Simulation summary

Formula, Case, Functional, Remark, C_Q(⁷¹Ga) [MHz]
low-density a-InGaZnO₄ model with ρ = 4.75 g·cm⁻³, "Ga atom (bonded to 4 O at 1.84 to 1.92 Å), defect-free, quenched sample 5", HSE06 on r²SCAN geometries, such values missed their lab check; a learned potential made the glass, 25.8